At the DFT (PBEsol) level, the (010) surface of BiSbSeTe2 [Cm] (8.5 Å film) shows a theoretical band gap of 0.45 eV.